Computed values

## w-AlN, Al-site Li complexed with Al-site Hf ($\mathrm{Li_{Al}}$–$\mathrm{Hf_{Al}}$), charge +1, spin 1, about Cs symmetry, nucleus: Al with 4 N at 1.87 to 1.89 Å, 1.89 Å from the atom with the most spin, mean of 2 alike, the lower in isotropic coupling's size of 2 such
r2SCAN on HSE06 geometries results
²⁷Al quadrupolar coupling constant: 3.42 MHz
spin density integrated over the atom's Voronoi cell: -0.004 electrons